Calculated properties

We ran scalar-relativistic r²SCAN on an isolated pair of neutral Ar and Ge atoms (lowest electronic state found, relative to the separate atoms) (remark: not checked against measurements) and found that its V(r = 0.5 Å) is 1121.4 eV, its V(r = 0.6 Å) is 607.6 eV, its V(r = 0.7 Å) is 355.7 eV, its V(r = 0.8 Å) is 224.1 eV, its V(r = 0.9 Å) is 148.1 eV and its V(r = 1 Å) is 99.70 eV.

We ran r²SCAN + harmonic transition-state theory on interstitial chlorine (Cl_i) diffusion in trinickel aluminide in Pm-3m (under 1 bar of Cl2, as if the solution stayed dilute and no compound formed) (remark: not checked against measurements; run without spin, though r2SCAN would give the crystal moments; the small cell strains the interstitial, raising its energy; the small cell strains the saddle, raising its energy) and found that its log₁₀[Φ/(atoms m⁻¹ s⁻¹)] at 100 °C is -54.2, its log₁₀[Φ/(atoms m⁻¹ s⁻¹)] at 400 °C is -22.2 and its log₁₀[Φ/(atoms m⁻¹ s⁻¹)] at 800 °C is -7.3.

When interstitial C in CaSi2 in R-3m is calculated with RPBE (remark: not checked against measurements; a host atom left its site as it relaxed), the ΔE_f relative to the most stable C site (Ca-rich limit set by E_f = 0 for a native defect) is 1.37 eV, the ΔE_f relative to the most stable C site (Si-rich limit set by E_f = 0 for a native defect) is 0.24 eV and the defect formation energy relative to the lowest-energy C site, with chemical potentials halfway between their extremes is 0.81 eV.

We ran optB88-vdW//rev-vdW-DF2 on the reaction Mo(CH2CCH2)Cp(CO)2* → MoCp(CO)2* + CH2CCH2* on Mo(321) (remark: the same calculation in rev-vdW-DF2 missed its lab check; the barrier may be too low, as DFT didn't follow the whole path) and found that its forward barrier E_a,fwd, referenced to the adsorbed reactant is 1.12 eV.

When an isolated pair of neutral Cu and Nb atoms (lowest electronic state found, relative to the separate atoms) is calculated with scalar-relativistic CCSD(T) (remark: not checked against measurements), the V(r = 0.7 Å) is 554.4 eV, the V(r = 0.8 Å) is 315.2 eV, the V(r = 0.9 Å) is 188.0 eV, the V(r = 1.5 Å) is 10.39 eV, the V(r = 1.6 Å) is 6.140 eV and the V(r = 1.8 Å) is 1.591 eV.

When the reaction N-H* + Si2H6 → N-SiH3* + SiH4 (first ligand exchange) on β-Si3N4(0001) terminated with 6.0 NH2 and 6.0 NH groups per nm² (1.50 nm² cell) is calculated with transition-state theory on r²SCAN+rVV10 (remark: this method missed its lab check on barriers), the log₁₀ of the rate of crossing the barrier from the gas, per free site, in s⁻¹, at p = 1 Torr and T = 100 °C is -11.6, the log₁₀ of the rate of crossing the barrier from the gas, per free site, in s⁻¹, at p = 1 Torr and T = 200 °C is -8.8, the log₁₀ of the rate of crossing the barrier from the gas, per free site, in s⁻¹, at p = 1 Torr and T = 300 °C is -6.9, the log₁₀ of the rate of crossing the barrier from the gas, per free site, in s⁻¹, at p = 1 Torr and T = 400 °C is -5.6, the log10 of the rate constant in s⁻¹ from the adsorbed state at 100 °C is -4.5 and the log10 of the rate constant in s⁻¹ from the adsorbed state at 200 °C is -0.9.

When gaseous BFBr2 (name: dibromofluoroborane) is calculated with ωB97M-V//ωB97X-D3(BJ), the B 2p character of the added electron's orbital in the geometry-optimised anion is 34 %, the B 2s character of the added electron's orbital in the geometry-optimised anion is 24 %, the Br 4p character of the added electron's orbital in the geometry-optimised anion is 24 %, the F 2p character of the added electron's orbital in the geometry-optimised anion is 6 %, the portion of the geometry-optimised anion's extra-electron orbital falling outside the shells occupied in the free atoms is 12 % and the rms radius of the added electron's orbital at the anion equilibrium geometry is 1.9 Å.

When the gas-phase dissociative electron attachment e⁻ + BHMeCl → BMeCl⁻ + H is calculated with ωB97M-V//ωB97X-D3(BJ) (remark: not checked against measurements), the thermochemical reaction threshold ΔE(0 K) is 3.80 eV.